Simulation summary

Crystal & Space group & System & Theory & Remark & Result \\
\hline
copper dialuminide & I4/mcm, No. 140 & B$_{i}$ & RPBE & not checked against measurements & E$_f$ − E$_f$,min for B sites, Cu-rich limit bounded by zero native defect formation energy 0.00 eV; E$_f$ − E$_f$,min for B sites, Al-rich limit bounded by zero native defect formation energy 0.03 eV; formation energy above that of the most favorable B site, for chemical potentials at the middle of their allowed range 0.00 eV \\
ZrSi2 & Cmcm & interstitial B & r2SCAN meta-GGA & not checked against measurements & E$_f$ − E$_f$,min for B sites, Zr-rich limit bounded by zero native defect formation energy 3.10 eV; E$_f$ − E$_f$,min for B sites, Si-rich limit bounded by zero native defect formation energy 1.53 eV; formation energy above that of the most favorable B site, for chemical potentials at the middle of their allowed range 2.31 eV \\
titanium disilicide & Cmcm, No. 63 & B$_{Si}$, the 4c Si site whose nearest neighbor is Si at 2.38 Å & GGA-PBEsol & not checked against measurements & E$_f$ − E$_f$,min for B sites, Ti-rich limit bounded by zero native defect formation energy 0.00 eV; E$_f$ − E$_f$,min for B sites, Si-rich limit bounded by zero native defect formation energy 0.00 eV; formation energy above that of the most favorable B site, for chemical potentials at the middle of their allowed range 0.00 eV \\